First-principles data

Task: estimate the hybrid DFT (HSE06) result for ordered K0.5Na0.5Mn2AsTe (Amm2).
Answer: average altermagnetic spin splitting (HSE06) 0.185 eV

Q: What does a test of r²SCAN's magnetic order (no splitting calculated) give for O3-type sodium chromium disulfide?
A: The average altermagnetic spin splitting (HSE06) is 0.000 eV.

Q: What does hybrid DFT (HSE06) give for Ba4Mn2TaSbO11F (I41md)?
A: The average altermagnetic spin splitting (HSE06) is 0.236 eV.

Task: estimate the a study of an altermagnet's splitting in HSE06 (with r²SCAN's k-mesh correction) result for kaliochalcite (KCu2H3S2O10) (remark: from a coarse k-mesh).
Answer: average altermagnetic spin splitting (HSE06) 0.039 eV

Q: What does a test of r²SCAN+U's magnetic order (no splitting calculated) give for lithium nickelate (LiNiO2) (C2/m) (remark: not an altermagnet)?
A: The average altermagnetic spin splitting (HSE06) is 0.000 eV.

Q: What does hybrid DFT (HSE06) give for LuSc3Mo2N6 (C222)?
A: The average altermagnetic spin splitting (HSE06) is 0.042 eV.

Task: estimate the a study of an altermagnet's splitting in HSE06 (with r²SCAN+U's k-mesh correction) result for Ni5HfO4(BO3)2 (Pnma) (remark: from a coarse k-mesh).
Answer: average altermagnetic spin splitting (HSE06) 0.007 eV

Task: estimate the a test of r²SCAN+U's magnetic order (no splitting calculated) result for LiCrO2 (C2/c) (remark: not an altermagnet).
Answer: average altermagnetic spin splitting (HSE06) 0.000 eV

Task: estimate the a test of r²SCAN+U's magnetic order (no splitting calculated) result for ferrous oxide (FeO) (C2/c).
Answer: average altermagnetic spin splitting (HSE06) 0.000 eV

Q: What does hybrid DFT (HSE06) give for Ni2MoO5 (I41/amd)?
A: The average altermagnetic spin splitting (HSE06) is 0.044 eV.

Q: What does hybrid DFT (HSE06) give for BaCu2(BO3)2 (I-42m)?
A: The average altermagnetic spin splitting (HSE06) is 0.007 eV.

Q: What does hybrid DFT (HSE06) give for Ti2VO5 (Cc)?
A: The average altermagnetic spin splitting (HSE06) is 0.020 eV.

Q: What does hybrid DFT (HSE06) give for AlV2O4 (I41md)?
A: The average altermagnetic spin splitting (HSE06) is 0.114 eV.

Q: What does a test of r²SCAN+U's magnetic order (no splitting calculated) give for MgMo2O4 (Fd-3m) (remark: not an altermagnet)?
A: The average altermagnetic spin splitting (HSE06) is 0.000 eV.

Task: estimate the a test of r²SCAN+U's magnetic order (no splitting calculated) result for MoPO4 (Cmcm) (remark: not an altermagnet).
Answer: average altermagnetic spin splitting (HSE06) 0.000 eV

Q: What does a test of r²SCAN+U's magnetic order (no splitting calculated) give for hexagonal barium cobaltite?
A: The average altermagnetic spin splitting (HSE06) is 0.000 eV.

Q: What does a test of r²SCAN+U's magnetic order (no splitting calculated) give for Mo2SbO6 (P42/mnm) (remark: not an altermagnet)?
A: The average altermagnetic spin splitting (HSE06) is 0.000 eV.

Task: estimate the hybrid DFT (HSE06) result for InOsO4 (P21/c).
Answer: average altermagnetic spin splitting (HSE06) 0.071 eV

Q: What does a study of an altermagnet's splitting in HSE06 (with r²SCAN+U's k-mesh correction) give for ferrous titanate (FeTiO3) (Cc) (remark: from a coarse k-mesh)?
A: The average altermagnetic spin splitting (HSE06) is 0.023 eV.

Task: estimate the a test of r²SCAN's magnetic order (no splitting calculated) result for LiNdCu2O4 (P42/mmc).
Answer: average altermagnetic spin splitting (HSE06) 0.000 eV

Q: What does hybrid DFT (HSE06) give for Mg5Mo2O8 (I4/mmm)?
A: The average altermagnetic spin splitting (HSE06) is 0.023 eV.

Q: What does a test of r²SCAN+U's magnetic order (no splitting calculated) give for manganese molybdate (MnMoO4) (I41md)?
A: The average altermagnetic spin splitting (HSE06) is 0.000 eV.

Q: What does a test of r²SCAN's magnetic order (no splitting calculated) give for 2H-BaMnO3 (P63/mmc) (remark: not an altermagnet)?
A: The average altermagnetic spin splitting (HSE06) is 0.000 eV.

Q: What does hybrid DFT (HSE06) give for Y2Mn2O3Se2 (I4/mmm)?
A: The average altermagnetic spin splitting (HSE06) is 0.655 eV.

Q: What does hybrid DFT (HSE06) give for FeMoO4F (C2/c)?
A: The average altermagnetic spin splitting (HSE06) is 0.041 eV.

Task: estimate the a test of r²SCAN+U's magnetic order (no splitting calculated) result for Yb2CuGe4O12 (P-1) (remark: not an altermagnet).
Answer: average altermagnetic spin splitting (HSE06) 0.000 eV

Q: What does a study of an altermagnet's splitting in HSE06 (with r²SCAN+U's k-mesh correction) give for LaCuO3 (Pnma) (remark: from a coarse k-mesh)?
A: The average altermagnetic spin splitting (HSE06) is 0.023 eV.

Task: estimate the hybrid DFT (HSE06) result for Li3YMn2Zr2N6 (Cm).
Answer: average altermagnetic spin splitting (HSE06) 0.078 eV

Q: What does a study of an altermagnet's splitting in HSE06 (with r²SCAN+U's k-mesh correction) give for manganese dioxide (MnO2) (Pbcn) (remark: from a coarse k-mesh)?
A: The average altermagnetic spin splitting (HSE06) is 0.057 eV.

Q: What does hybrid DFT (HSE06) give for MnTiO(PO4) (C2/c)?
A: The average altermagnetic spin splitting (HSE06) is 0.012 eV.

Task: estimate the a test of r²SCAN's magnetic order (no splitting calculated) result for BaMn2O4 (I41/a) (remark: not an altermagnet).
Answer: average altermagnetic spin splitting (HSE06) 0.000 eV

Q: What does hybrid DFT (HSE06) give for Ni6FeO7 (C2/c)?
A: The average altermagnetic spin splitting (HSE06) is 0.344 eV.